{"compound": "amorphous In-Zn oxide (In:Zn = 1:5)", "system": "O atom (bonded to 1 In and 4 Zn; 3.61 Å from the defect) at an O vacancy (charge 0; the missing O was bonded to 2 In and 2 Zn; nearest metals In at 1.2 Å, Zn at 2.0 Å, In at 2.5 Å, Zn at 2.7 Å and Zn at 3.6 Å)", "method": "DFT-r2SCAN", "remark": "such values missed their lab check; a learned potential made the glass", "quadrupole coupling C_Q of ¹⁷O [MHz]": 2.81, "field-gradient asymmetry η": 0.89}